rVV10 run on monoclinic In₃Bi₂SbS₆ (space group Cm) (remark: doubtful: the cell and its end members may not have kept one structure) finished: enthalpy of mixing ΔH_mix from the R3m end members InBiS₂ and InSbS₂ = -2.175 meV atom⁻¹